C18H48Ge5 (R3)
functional: r2SCAN+rVV10 shifted to the HSE06 gap
E_onset (direct absorption, α = 1/μm): 5.73 eV
calculated onset energy in excess of the band gap E_g: 0.12 eV
E_onset (direct absorption, α = 10/μm): 6.04 eV
α at 589 nm (direct transitions only): 0.00 per μm
maximum theoretical PV efficiency for a 0.5-micrometer-thick absorber (direct absorption only): 0.0 %